| Formula | Space group | System | Method | Remark | Result |
|---|---|---|---|---|---|
| chalcopyrite BeSiN2 | I-42d | +1% biaxial strain in the (110) plane | r2SCANh | - | calculated E$_{g}$^dir 4.932 eV |
| Au$_{2}$CdGeSSeTe$_{2}$ | Cm | - | DFT (r2SCAN) | doubtful: the gap is so narrow that the bands may be inverted | effective mass of electrons 0.28 m_e |
| TaNb2Mo | Immm | - | hybrid DFT (HSE06) | - | D(E) averaged from about 0.2 eV below to about 0.2 eV above E$_{F}$ 0.787 states/eV per atom; ⟨v$_{F}$⟩ 5.290 10⁵ m/s |
| ordered Sn$_{0.5}$Si$_{0.5}$P | I-42d | on the lattice of ZnSiP2 | PET-MAD-S 1.6 (machine-learned potential) | - | softest optical mode frequency at q = 0 (negative if unstable) -120.7 cm⁻¹ |